DFT results

| Crystal | Symmetry | Case | Functional | Remark | Result |
|---|---|---|---|---|---|
| Ta (tantalum) | Im-3m | Y_Ta at a ⟨100⟩-type edge dislocation, Burgers vector b = ⟨100⟩, ξ = ⟨011⟩, glide on (011), linear defect density of 1 per 9.3 Å | RPBE on PBEsol geometries | the same calculation in r2SCAN missed its lab check | segregation energy to the dislocation, sign chosen so that positive means attraction 2.25 eV |
| InP (indium phosphide) | F-43m | Be_i at the 90° P-core Shockley partial, Burgers vector 1/6⟨112⟩, line along ⟨110⟩, glide plane (111), core structure: glide set, with the double-period reconstruction, one defect per 16.7 Å of line | r2SCAN | this method missed its lab check in Si | binding energy to the dislocation (positive = attractive) for a mid-gap Fermi level, charge state 0 at the core and +2 in the bulk 1.28 eV |
| Nb (niobium) | Im-3m | F interstitial at the 1/2⟨111⟩ 71° mixed dislocation, 1/2⟨111⟩(110) slip system, dislocation line along ⟨111⟩, one defect every 8.5 Å along the dislocation | RPBE on PBEsol geometries | the same calculation in r2SCAN missed its lab check in other metals | segregation energy to the dislocation, sign chosen so that positive means attraction 0.68 eV |
| W (tungsten) | Im-3m | substitutional V (W site) at the 1/2⟨111⟩ dislocation of edge character, 1/2⟨111⟩(110) slip system, dislocation line along ⟨112⟩, one defect every 7.7 Å along the dislocation | PBEsol | the same calculation in r2SCAN missed its lab check | segregation energy to the dislocation, sign chosen so that positive means attraction 0.42 eV |